Calculated properties

[LAK ΔSCF on r2SCAN geometries] amorphous indium gallium zinc oxide with an atomic ratio of In:Ga:Zn = 3:1:1, O atom (neighbours Ga at 1.92 Å (which has 4 O), Ga at 1.97 Å (5 O), In at 2.20 Å (6 O), In at 2.26 Å (5 O); 2.93 Å from the defect) at interstitial H (charge -1; as H on metal; nearest metals In at 1.9 Å, In at 1.9 Å, Ga at 2.7 Å, Zn at 3.0 Å and Zn at 3.0 Å) (remark: not checked against measurements; a learned potential made the glass; usually not the lowest form at this charge; includes a lasting rearrangement of the glass; without the cell's charged background, about 0.2 eV higher per unit of positive charge): core-level O 1s binding-energy shift (relative to its element's mean in the defect-free film) = 0.71 eV
[r2SCAN ΔSCF on r2SCAN+rVV10 geometries] clean RuAl(110) slab, O atom (bonded to C, and to Al and Ru of the surface) of intact adsorbed CF3COOH, coverage 1.00 per nm² (remark: not checked against measurements): core-level O 1s binding-energy shift (relative to O bonded to C in gaseous CF3COOH, after adding the adsorbate-free surface's work function) = -3.33 eV, initial-state part of the O 1s shift (relative to O bonded to C in gaseous CF3COOH, after adding the adsorbate-free surface's work function) = 0.76 eV, final-state (screening) part of the O 1s shift (relative to O bonded to C in gaseous CF3COOH, after adding the adsorbate-free surface's work function) = -4.09 eV
[r2SCAN ΔSCF] amorphous In-Ga-Zn oxide (In:Ga:Zn = 2:3:1), O atom (of a hydroxyl; neighbours Zn at 2.02 Å (which has 5 O), In at 2.29 Å (5 O), In at 2.34 Å (4 O); H at 0.985 Å; 0.99 Å from the defect) at interstitial H (charge -1; as a hydroxyl; nearest metals Zn at 2.4 Å, In at 2.5 Å, In at 2.5 Å, In at 2.6 Å and In at 2.9 Å) (remark: a learned potential made the glass; metals trap two of the electrons, and in HSE06 such forms are almost never as stable as charge +1; includes a lasting rearrangement of the glass; without the cell's charged background, about 0.2 eV higher per unit of positive charge): core-level O 1s binding-energy shift (relative to its element's mean in the defect-free film) = 0.34 eV
[RPBE ΔSCF on r2SCAN+rVV10 geometries] bare Ru(0001), O atom (in CO; bonded to C; one of 2 alike) of the adsorbed product of the step Co(C5H5)(CO)* → Co(C5H5)* + CO* (earlier: CoCp(CO)2 dissociates at its bond to CO), coverage 0.99 per nm² (remark: not checked against measurements; not fully relaxed in its magnetic state; may be in another magnetic state; the product may have lower forms): core-level O 1s binding-energy shift (relative to O bonded to C in gaseous CoCp(CO)2, after adding the adsorbate-free surface's work function) = -2.27 eV
[HSE06 ΔSCF] Al2O3 on Al0.25Ga0.75N(0001), O atom (bonded to 3 Al at 1.75 to 1.89 Å; 5.3 Å from the defect's centre; 3.4 Å into the amorphous Al2O3 from the interface at the Ga face (0001) of Al0.25Ga0.75N) at an O vacancy (charge +1; spin moment 1 μB; 4.8 Å into the amorphous Al2O3 from the interface at the Ga face (0001) of Al0.25Ga0.75N) in a stack (remark: atoms' shifts narrowly missed their lab check; one small model of the interface; the glass has partly ordered; the mean of any spin-split line; atoms move off their sites): core-level O 1s binding-energy shift (relative to the same atom without the defect) = 0.60 eV
[PBEsol ΔSCF on HSE06 geometries] monoclinic HfO2(001) film on an amorphous SiO2 substrate, O atom (bonded to 1 Si at 1.67 Å and 1 Hf at 1.92 Å with an angle of 137°; bonded to the added Hf; 2.4 Å into the amorphous SiO2 from the interface) at interstitial Hf (charge -2; 1.1 Å into the amorphous SiO2 from the interface) in a stack (remark: atoms' shifts narrowly missed their lab check; one small model of the interface; includes a wider rearrangement of the stack; atoms move off their sites; includes this model's interface dipole): core-level O 1s binding-energy shift (relative to the mean line inside the monoclinic HfO2 without the defect) = -1.41 eV, initial-state part of the O 1s shift (relative to the mean line inside the monoclinic HfO2 without the defect) = -1.75 eV, final-state (screening) part of the O 1s shift (relative to the mean line inside the monoclinic HfO2 without the defect) = 0.34 eV
[PBEsol ΔSCF on r2SCAN+rVV10 geometries] bare a-InGaZnO4, O atom (bonded to O, In and Zn of the surface) of adsorbed atomic O, coverage 0.86 per nm² (remark: not checked against measurements; one small patch, and a learned potential made the glass; a bond of the surface opens; less sure, as electrons probably drifted into a level that the hole pulls down): core-level O 1s binding-energy shift (relative to O bonded to 2 H in gaseous H2O) = -1.86 eV
[r2SCAN ΔSCF] ordered Hf0.5Zr0.5O2 (space group No. 7), C_O–H_i complex, polar orthorhombic phase, Hf and Zr in alternate (001) planes, charge +1, on the O site with 2 Zr at 2.04 to 2.16 Å and 1 Hf at 2.13 Å, atom: O with 1 C at 1.55 Å, 2 Zr at 2.16 to 2.27 Å and 1 Hf at 2.34 Å, 1.5 Å from the defect (remark: such values missed their lab check): core-level O 1s binding-energy shift (relative to the same site in the perfect crystal) = 1.70 eV, core-level O 1s binding-energy shift (relative to the mean over O's sites in the perfect crystal) = 1.48 eV, initial-state part of the O 1s shift (relative to the same site in the perfect crystal) = 1.74 eV, final-state (screening) part of the O 1s shift (relative to the same site in the perfect crystal) = -0.04 eV
[HSE06 ΔSCF on r2SCAN geometries] alpha-Al2O3 (space group R-3c), Si on Al's site next to a vacancy of Al, charge -2, atom: O with 3 Al at 1.76 to 1.84 Å, 2.1 Å from the defect (remark: such values missed their lab check): core-level O 1s binding-energy shift (relative to the perfect crystal) = -1.68 eV
[HSE06 ΔSCF on r2SCAN geometries] amorphous indium gallium zinc oxide with an atomic ratio of In:Ga:Zn = 3:1:2, O atom (of a hydroxyl; neighbours Zn at 2.01 Å (which has 6 O), In at 2.18 Å (5 O), In at 2.36 Å (6 O); H at 0.967 Å; 0.97 Å from the defect) at interstitial H (charge +1; as a hydroxyl; nearest metals Zn at 2.4 Å, In at 2.5 Å, Ga at 2.6 Å, Ga at 2.9 Å and In at 2.9 Å) (remark: a learned potential made the glass; includes a lasting rearrangement of the glass; without the cell's charged background, about 0.2 eV higher per unit of positive charge): core-level O 1s binding-energy shift (relative to its element's mean in the defect-free film) = 1.61 eV
[PBEsol ΔSCF on r2SCAN geometries] α-quartz silica (space group No. 154), Sc_Si center, charge -1, atom: O with 1 Si at 1.58 Å and 1 Sc at 1.95 Å, 1.9 Å from the defect (remark: such values missed their lab check): core-level O 1s binding-energy shift (relative to the perfect crystal) = -2.72 eV
[LAK ΔSCF on r2SCAN geometries] amorphous HfO2 capacitor with TiN(001) electrodes and 5.2 excess O atoms per nm², O atom (bonded to 1 Si at 1.66 Å and 2 Hf at 2.23 to 2.27 Å; bonded to the added Si; 2.0 Å into the amorphous HfO2 from the electrode's outer plane) at Si on Ti's site (0.9 Å outside the electrode's outer plane) in a stack (remark: atoms' shifts narrowly missed their lab check; one small model of the interface; the stack has a lower, rebuilt form; includes a wider rearrangement of the stack; atoms move off their sites; the shift's zero is unsure by a few tenths of an eV): core-level O 1s binding-energy shift (relative to the mean line 3 to 5.5 Å from the metal in the amorphous HfO2 without the defect) = 0.66 eV